The (112̄0) surface plane of CoCuNi in P3m1 (film thickness 6.2 Å) was studied in GGA-PBE (remark: doubtful: it includes the strain energy of another functional's geometry), where its surface energy equals 2.5 J/m2.

Within LDA, the (100) surface plane of C₆Nb₃TaV₂ in C2/m (film thickness 4.6 Å) (remark: doubtful: it includes the strain energy of another functional's geometry) is found to have a surface energy of 3.7 J/m2.

The (110) surface plane of theta-Al₂O₃ (film thickness 5.7 Å) was studied in GGA-PBEsol, where its surface energy equals 1.6 J/m2. Experimentally, Al2O3 (phase not stated) has a mean surface energy of 0.905 J/m² (face).

The (112̄0) surface plane of NiRuSi₄ in R3̄m (film thickness 5.8 Å) was studied in GGA-PBE (remark: doubtful: it includes the strain energy of another functional's geometry), where its surface energy equals 1.3 J/m2.